Crystal & Space group & Method & Remark & Energy of mixing from Na2CO3 and Li2CO3 in the C2/m structure [meV/atom] \\
\hline
NaLiCO$_3$ & No. 12 & PBE+D4 & doubtful: the cell and its end members may not have kept one structure & 54.87 \\
Na$_3$LiC$_2$O$_6$ & No. 8 & r²SCAN+D3(BJ) & doubtful: it includes the strain energy of another functional's geometry & 31.43 \\